Calculations on the reaction Ru(C6H6)(chd)* → Ru(chd)* + C6H6* on Ru(0001) precovered with 7.5 O per nm² (1.59 nm² cell, chd: 1,3-cyclohexadiene) with harmonic transition-state theory on RPBE//rev-vdW-DF2 (remark: DFT didn't follow the whole path; the saddle is mainly another motion than the bond's breaking; may be too fast, as any rise to the separated fragments isn't counted; the reactant is unbound in this method, so this means little) yield a log10 k_fwd (s⁻¹) at 200 °C of -0.2, a log10 k_fwd (s⁻¹) at 300 °C of 2.0 and a log10 k_fwd (s⁻¹) at 400 °C of 3.6.

With harmonic transition-state theory on optB88-vdW//rev-vdW-DF2, we obtain for Zn(C2H5)2* + MoO2I2* → Zn(C2H5)2I* + MoO2I* on Mo(110) (remark: the same calculation in rev-vdW-DF2 missed its lab check on barriers; only an estimate, as no saddle converged; a reactant or product has no intact minimum) a 200 °C forward rate constant per site at unit coverages, log10(k/s⁻¹) of 0.9, a 300 °C forward rate constant per site at unit coverages, log10(k/s⁻¹) of 2.8 and a 400 °C forward rate constant per site at unit coverages, log10(k/s⁻¹) of 4.2.

Calculations on the surface step RhCl(PF3)2* + B* → Rh(PF3)2* + BCl* on the (111) face of rhodium with harmonic transition-state theory on r2SCAN+rVV10//rev-vdW-DF2 (remark: the same calculation in rev-vdW-DF2 missed its lab check on barriers; the slab's lower magnetic state isn't used) yield a 200 °C forward rate constant per site at unit coverages, log10(k/s⁻¹) of 6.2, a 300 °C forward rate constant per site at unit coverages, log10(k/s⁻¹) of 7.4, a 400 °C forward rate constant per site at unit coverages, log10(k/s⁻¹) of 8.2 and a log10 kb (s⁻¹ per site, unit coverages) at 300 °C of 6.3.

Calculations on CCHCHC(C)O* → CCHCHCO* + C* on Ir(211) with harmonic transition-state theory on r2SCAN+rVV10//rev-vdW-DF2 (remark: the same calculation in rev-vdW-DF2 missed its lab check on barriers; the barrier may be far too high, as the path may not begin at the reactant's lowest pose) yield a log10 k_fwd (s⁻¹) at 200 °C of -4.6, a log10 k_fwd (s⁻¹) at 300 °C of -1.3, a log10 k_fwd (s⁻¹) at 400 °C of 1.0 and a log10 kb (s⁻¹ per site, unit coverages) at 300 °C of -2.9.